Formula	Space group	System	Functional	Remark	Result
AlI* → Al* + I* on Mo(111)	-	-	harmonic transition-state theory on RPBE//rev-vdW-DF2	the saddle is mainly another motion than the bond's breaking	log10 of the rate constant of the forward reaction in s⁻¹ at 200 °C 11.3; log10 of the rate constant of the forward reaction in s⁻¹ at 300 °C 11.4; log10 of the rate constant of the forward reaction in s⁻¹ at 400 °C 11.5; 300 °C reverse rate constant per site at unit coverages, log10(k/s⁻¹) 6.6; log10 of the reactive sticking coefficient at 300 °C 0.0
diamond cubic elemental silicon	#227	Au-F pair (Au_Si–Fᵢ), charge -1, spin 1/2, about Cs symmetry, nucleus: Si with 4 Si at 2.34 to 2.37 Å, 5.93 Å from the atom with the most spin, mean of 2 alike	HSE	sensitive to the k-mesh	Voronoi atomic spin population ρ 0.032 electrons; spin-up minus spin-down s occupation in the atom's PAW sphere 0.003 electrons; integrated p spin density inside the atomic PAW sphere 0.008 electrons; integrated d spin density inside the atomic PAW sphere 0.002 electrons
first transition state (TS1) for breaking the Si-N bond of the Si3N4 model cluster Si(NH₂)₂F-NHSiH₃ with HF in water	-	3 further explicit waters, etchant at 1 mol/L, associative path; at this point: Si-F forms	B3LYP-D4/C-PCM	-	interatomic distance r(Si-N) for the bond to the departing group 1.688 angstrom; absolute value of the imaginary frequency 96 cm⁻¹; d(Si–F) of the forming bond 2.689 angstrom; angle of the bond being formed to the leaving-group bond 82 °
electron-induced heterolytic dissociation GaCl(NH₃) → GaCl⁻ + NH₃⁺ in the gas phase	-	-	B2GP-PLYP-D3(BJ)//ωB97X-D3(BJ)	not checked against measurements	thermochemical threshold at 0 K 10.27 eV
aqueous-phase reaction of HF with SiF₃-SiH₃ (Si cluster model) that breaks the Si-Si bond	-	plus 3 explicit H2O, etchant conc. 1 M, proceeding associatively	DLPNO-CCSD(T)/CBS//B3LYP-D4 plus ωB97M-V/SMD solvation	this method missed its lab check; a lower path may exist	Gibbs energy of activation at 25 °C taken as the largest increase from the reactants or any preceding minimum 111.9 kJ mol⁻¹; lg(k/s⁻¹) per bond from Eyring theory at 25 °C and c(etchant) = 1 mol/L -6.8
overall reaction RhF₆(g) + 3 CH₃CH₂OH(g) → Rh(s) + 3 CH₃CHO(g) + 6 HF(g)	-	-	ωB97M-V with measured sublimation enthalpies	this method missed its lab check	ΔH_rxn(298 K) -8.27 eV
amorphous In-Zn mixed oxide with a molar In-to-Zn ratio of 1:3	-	Zn atom (neighbours O at 1.93, 1.95, 1.97 and 2.16 Å; nearest metal Zn at 2.98 Å; 2.23 Å from the defect) at interstitial H (charge +1; as a hydroxyl; nearest metals Zn at 2.2 Å, Zn at 2.3 Å, In at 2.7 Å, In at 2.8 Å and Zn at 2.9 Å)	HSE06 ΔSCF on r2SCAN geometries	not checked against measurements; a learned potential made the glass; without the cell's charged background, about 0.2 eV higher per unit of positive charge	Zn 2p binding energy relative to the average for zinc in the defect-free film 0.12 eV
amorphous SiO2 with 4.1 OH per nm²	-	reaction OH* + triazole → C2H2N3* + H2O (triazole = 1,2,4-triazole), 1.45 nm² cell	optB88-vdW//r2SCAN+rVV10	not checked against measurements; one patch of a glass that a learned potential made; the slab has a lower form	reaction energy with the products still adsorbed, referenced to the separated reactants -0.34 eV; E(separated products) − E(separated reactants) 0.40 eV; reaction energy including product desorption, relative to the separated reactants, with the surface annealed 0.18 eV; desorption energy of the gaseous by-product 0.74 eV
cubic hafnium mononitride	#225	neutral N vacancy, chemical-potential range limited by precipitation of the pure elements or by vacancies forming spontaneously, without other compounds as competing phases	PBEsol on r2SCAN geometries	not checked against measurements	defect formation energy (Hf-rich) 0.00 eV; defect formation energy (N-rich) 1.90 eV
Hf(NEtMe)4 adsorbed on amorphous InGaZnO4 with 6.9 OH per nm²	-	coverage 0.43 × 10¹⁴ cm⁻², molecular state	r2SCAN+rVV10	one small patch, and a learned potential made the glass; the surface is metastable, as it has a lower form; at best metastable, as a reacted form is lower in r2SCAN+rVV10	q_ads (Bader, net) 0.18 e; adsorption-induced change in vacuum level, ΔE_vac -0.27 eV
alpha-aluminium oxide	-	substitutional Be on the Al site, charge state +3, Be relaxed off-center	r²SCAN	-	interatomic distance between Be and the 4th nearest of the oxygen atoms neighboring it or its starting position 1.71 angstrom; longitudinal spring constant between beryllium and its 4th nearest oxygen atom among the neighbors of its relaxed and initial positions 4.3 eV/Å²; interatomic distance between Be and the 5th nearest of the oxygen atoms neighboring it or its starting position 2.44 angstrom; longitudinal spring constant between beryllium and its 5th nearest oxygen atom among the neighbors of its relaxed and initial positions 1.5 eV/Å²; interatomic distance between Be and the 6th nearest of the oxygen atoms neighboring it or its starting position 2.54 angstrom; longitudinal spring constant between beryllium and its 6th nearest oxygen atom among the neighbors of its relaxed and initial positions 1.3 eV/Å²
clean Ru(0001)	-	surface Ru atom (bonded to H and 9 Ru; level with the adsorbate-free surface's top heavy atom; one of 2 alike) beside reacted B2H6 (split into B2H5 (on Ru) and H (on Ru)), surface coverage 0.99 nm⁻²	RPBE ΔSCF on r2SCAN+rVV10 geometries	its lab check passed, but had no case like this; other products may be lower	Ru 3d5/2 core-level binding energy relative to E_F (calibrated against one experimental peak) 279.63 eV; ruthenium 3d5/2 core-electron binding energy shift (ΔCEBE) from the same level in the substrate -0.36 eV
SrTiO₃ (perovskite, 8 f.u. cell, 4 Ba in place of Sr)	-	one quasi-random cell, (001) film clamped to the lattice of SrMoO3, space group Cc	r2SCAN+rVV10	not checked against measurements; for one orientation of the dopants	mean strontium–ligand distance 2.766 angstrom; shortest bond distance involving strontium 2.669 angstrom; ECoN(Sr) 11.8; maximum Sr displacement from the ideal position 0.11 angstrom; mean barium–ligand distance 2.816 angstrom; shortest bond distance involving barium 2.747 angstrom
gas-phase silylation reaction Nb(CH₃O)₅ + SiH₄ → Nb(CH₃O)₄(SiH₃) + CH₃OH	-	-	transition-state theory with Eckart tunneling on PW6B95-D3(BJ)//ωB97X-D3(BJ)	not checked against measurements	common logarithm of the high-pressure limiting rate coefficient in cm³ molecule⁻¹ s⁻¹ at 100 °C -31.0; common logarithm of the high-pressure limiting rate coefficient in cm³ molecule⁻¹ s⁻¹ at 200 °C -27.3; common logarithm of the high-pressure limiting rate coefficient in cm³ molecule⁻¹ s⁻¹ at 300 °C -24.9; common logarithm of the high-pressure limiting rate coefficient in cm³ molecule⁻¹ s⁻¹ at 400 °C -23.1
orthorhombic AlPd₂	#62	r2SCAN-optimized geometry with lattice parameters b < a < c	r²SCAN	-	average Fermi velocity 6.62 ×10⁵ m/s
3R-molybdenum(IV) sulfide	-	substitutional Ti on the Mo site	HSE	less sure for a partly filled d or f shell; this method missed its lab check	(−/2−) double acceptor level above the valence band 0.59 eV; (−/2−) double acceptor level below the conduction band 0.75 eV
hexagonal NSn₃Zr₅	#193	cell and coordinates from the r²SCAN meta-GGA	r2SCAN+SOC + Boltzmann transport with a constant mean free path	the same calculation in r2SCAN missed its lab check	ordinary Hall coefficient R_0 at 295 K in a weak field parallel to a (negative for electron-like carriers) 4.34 ×10⁻¹⁰ m³/C; 295 K low-field ordinary Hall coefficient (B along c, electrons negative, holes positive) 11.4 ×10⁻¹⁰ m³/C; ordinary R_H at 295 K (low-field limit, directional average, negative if electron-like) 6.70 ×10⁻¹⁰ m³/C
clean W(110)	-	inhibitor layer of acetone (bound by acetone → C3H5O* + ½ H2), A = 1.48 nm², θ = 0.7 molecules nm⁻²	r2SCAN+rVV10	-	mean d_C-W at the adsorbate-surface interface 2.33 angstrom; mean d_O-W at the adsorbate-surface interface 2.14 angstrom; mean fragment charge (Bader) for the largest adsorbed piece of a molecule -1.16 e; dipole moment change per cell with respect to the uninhibited surface (positive end outward = positive) 0.35 e Å
N₂ adsorption complex on Si₀.₅Ge₀.₅(100)-(2x1) at an hydrogen coverage of one atom per dimer atom	-	coverage 0.82 × 10¹⁴ cm⁻², molecular state	r2SCAN+rVV10	one random arrangement of the alloy	shortest nonbonded N···Ge distance between adsorbate N and surface Ge 3.69 angstrom; largest change in N-N bond length on adsorption 0.001 angstrom
beta-gallia	-	Fe in an interstitial position, defect charge +1, spin magnetic moment 3 μ_B	r²SCAN	rough, as an atom is too loosely held to be harmonic	Fe–O stretching force constant for the nearest O atom 17.9 eV/Å²; k_stretch(Fe–O) for the 2nd–3rd closest O atoms to Fe 6.9 eV/Å²; Fe–Ga stretching force constant for the nearest Ga atom 6.7 eV/Å²
amorphous multicomponent oxide with In, Ga and Zn cations in a mole ratio of 4:2:3	-	O atom (bonded to 3 In; 2.13 Å from the defect) at interstitial H (charge -1; as a hydroxyl; nearest metals In at 2.6 Å, In at 2.7 Å, In at 3.0 Å, Zn at 3.0 Å and In at 3.2 Å)	LAK on r2SCAN geometries	such values missed their lab check; a learned potential made the glass; metals trap two of the electrons, and in HSE06 such forms are almost never as stable as charge +1	oxygen-17 quadrupolar coupling C_Q 4.03 MHz
gaseous GaH2(NH3)	-	name: amminedihydridogallium	binary-encounter-Bethe (BEB) theory on Hartree-Fock orbitals with an ωB97M-V threshold	not checked against measurements	total ionization cross section at an incident electron energy of 8 eV 0.390 Å²; total ionization cross section at an incident electron energy of 10 eV 0.882 Å²; total ionization cross section at an incident electron energy of 12 eV 1.48 Å²; total ionization cross section at an incident electron energy of 15 eV 2.49 Å²; total ionization cross section at an incident electron energy of 20 eV 3.92 Å²; total ionization cross section at an incident electron energy of 30 eV 5.88 Å²
F/TiSi(210) (atomic adlayer, Si-terminated substrate, b < c < a)	-	surface cell area 0.97 nm²	RPBE//rev-vdW-DF2	not checked against measurements; the surface itself rearranges	adlayer formation energy per adsorbate at 16.4/nm², with gas-phase F₂ as the reference state -3.38 eV
Si₂N₂O with an amorphous structure	-	reaction Si-O + HF → Si-F + H-O of one molecule with one Si-O bond, initial state with the molecule adjacent, one site selected for a low TS, site geometry: d(Si–O) = 1.63 Å, ∠Si–O–Si = 122°, neighbors: 3 O + 1 N (attacked Si), 2 Si (leaving O)	r2SCAN+rVV10	a learned potential made the glass	internuclear distance r between the attacked silicon and the leaving oxygen 1.63 angstrom; d(Si–F) between the attacked atom and the F from the molecule 3.27 angstrom; distance d(F–H) between the molecule's F and the H being transferred 0.95 angstrom; distance of the transferred hydrogen atom from the leaving oxygen atom 3.43 angstrom
hydrogenated amorphous silicon carbonitride (SiCN:H) with 39% H (modelled as Si36N22C28H54)	-	one CO molecule	transition-state theory on rev-vdW-DF2 on r2SCAN+rVV10 geometries	not checked against measurements; the glass is a bond-switching model; for the intact gas, which may also react with the glass; uncertain by an order of magnitude or more; a real film may be far more permeable; in some cells the gas only turns or shifts at the saddle	log10 permeability in mol/(m s Pa) at 25 °C (dilute-gas limit, median of 5 cells) -23.4; log10 permeability in mol/(m s Pa) at 200 °C (dilute-gas limit, median of 5 cells) -20.4; log10 permeability in mol/(m s Pa) at 400 °C (dilute-gas limit, median of 5 cells) -18.8
P-4m2 phase of Si₃Ge with arsenic substituted for 1.56% of its germanium atoms (1.9×10²⁰ dopants per cm³)	-	neutral dopants arranged periodically in an ordered alloy, fixed undoped r2SCAN cell, without spin-orbit interaction	LAK on r2SCAN geometries	not checked against measurements	rigid-band Fermi level above the CBM of the pristine host at the same electron density 0.202 eV; density of states at the Fermi energy for a rigid-band model of the pristine host with equal electron density 2.4e+21 per eV per cm³
amorphous multicomponent oxide with In, Ga and Zn cations in a mole ratio of 2:3:1	-	O atom (bonded to 1 In, 1 Ga and 2 Zn at 1.90 to 2.22 Å), defect-free quenched configuration #2	LAK on r2SCAN geometries	such values missed their lab check; a learned potential made the glass	oxygen-17 quadrupolar coupling C_Q 1.62 MHz
pair of neutral F and Ni atoms in vacuum	-	F → Ni (at rest), vs. E_lab, classical scattering on the repulsive part of V(r), lowest state found	scalar-relativistic r2SCAN	not checked against measurements	nuclear stopping cross-section S_n(E) at E = 132 eV 110 eV Å²; nuclear stopping cross-section S_n(E) at E = 397 eV 189 eV Å²; nuclear stopping cross-section S_n(E) at E = 1324 eV 309 eV Å²; nuclear stopping cross-section S_n(E) at E = 3971 eV 426 eV Å²
wurtzite MgTe, 180° domain wall, (314̄0) wall plane	-	IDB* structure, kink-kink separation 3.5 cells, kink-mediated wall motion using the existing kinks, ε_biax = +3% (⊥ polar axis)	GGA-PBEsol	not checked against measurements	wall energy 52.7 mJ/m²; domain-wall migration barrier per unit area 28.1 mJ/m²; polarization jump across the domain wall 79.3 μC cm⁻²
Al-doped m-Hf₀.₅Zr₀.₅O₂ (P21/c), 12.5 cat% Al, with 3.12% compensating O vacancies	-	fully relaxed Hf₁₄Zr₁₄Al₄O₆₂ supercell, one special quasi-random structure	r2SCAN+rVV10	not checked against measurements	⟨ε_∞⟩ 4.54
O vacancy near the interface of monoclinic HfO₂ with its (001) face on amorphous SiO₂	-	0.2 Å into the monoclinic HfO2 from interface 1, at a site bonded to 2 Hf + 1 Si	r²SCAN	one site in one model; shallow levels aren't counted; the defect moves or rebonds away from this site	favored charge state at E_F = E_V of monoclinic HfO₂ 2 e; thermodynamically stable charge q with E_F at E_C of monoclinic HfO₂ -1 e
the aqueous cleavage of the Si-O bond of SiF3-OGe(OH)3 (a cluster model of SiGe's oxide) by HF with H3O⁺	-	3 further explicit waters, etchant at 1 mol/L, its parts already together, associative path	PBE0-D3(BJ)/SMD//B3LYP-D4	this method missed its lab check; in ωB97M-V/SMD it lies below a neighboring minimum, so is no barrier from that side	Gibbs free energy of TS3 (H transfer) relative to the separated reactants at 25 °C 27.4 kJ mol⁻¹